- KNaPtAs2 [Cmcm]: hybrid DFT (HSE06) density 5.390 g/cc, mean nearest-neighbor separation 2.747 Å, a 6.482 Å, cell parameter along the b axis 12.53 Å, unit-cell parameter c 6.173 Å, avg. distance from Pt to its 4 NNs 2.497 Å
- NbVP8 [C2]: DFT (r2SCAN) density 3.926 g/cc, mean nearest-neighbor separation 2.246 Å, a 5.328 Å, cell parameter along the b axis 11.22 Å, unit-cell parameter c 5.926 Å, conventional unit-cell parameter β 110.8 deg
- ordered TiPtSe0.5S1.5Te2 [P1]: r2SCAN+rVV10 density 6.986 g/cc, mean nearest-neighbor separation 2.479 Å, a 7.026 Å, cell parameter along the b axis 7.035 Å, unit-cell parameter c 7.276 Å, avg. distance from Se to its 3 NNs 2.550 Å
- OsRu2Pd4 [C2/m]: DFT (r2SCAN) density 13.56 g/cc, mean nearest-neighbor separation 2.642 Å, a 8.622 Å, cell parameter along the b axis 3.813 Å, unit-cell parameter c 6.159 Å, conventional unit-cell parameter β 98.24 deg
- Sn6Te4Se [C2]: DFT (r2SCAN) density 6.289 g/cc, mean nearest-neighbor separation 2.983 Å, a 7.189 Å, cell parameter along the b axis 13.87 Å, unit-cell parameter c 7.524 Å, conventional unit-cell parameter β 113.6 deg
- Y3Sn2Ge2 [Cmcm]: DFT (r2SCAN) density 6.260 g/cc, mean nearest-neighbor separation 2.906 Å, a 4.208 Å, cell parameter along the b axis 11.04 Å, unit-cell parameter c 14.84 Å, avg. distance from Ge to its 8 NNs 3.006 Å
- ordered Ba0.5Sr0.5Si2 [P2/m]: DFT (r2SCAN) density 3.801 g/cc, mean nearest-neighbor separation 2.688 Å, avg. distance from Ba to its 6 NNs 3.268 Å, avg. distance from Sr to its 6 NNs 3.212 Å
- Ba2SrMg3O6 [C2]: hybrid DFT (HSE06) density 4.502 g/cc, mean nearest-neighbor separation 2.107 Å, a 10.09 Å, cell parameter along the b axis 5.838 Å, unit-cell parameter c 6.651 Å, conventional unit-cell parameter β 90.99 deg